First-principles data

G0W0@ωB97X-D3(BJ)//ωB97X-D3(BJ) gives gaseous GeCl3(NHMe) (name: trichloro(methylamino)germane) (remark: not checked against measurements) a binding energy of occupied level 12 (counted from the highest, with levels of like energy grouped) of 22.5 eV, a binding energy of occupied level 13 (counted from the highest, with levels of like energy grouped) of 25.1 eV, a binding energy of occupied level 14 (counted from the highest, with levels of like energy grouped) of 26.2 eV and a binding energy of occupied level 15 (counted from the highest, with levels of like energy grouped) of 28.1 eV.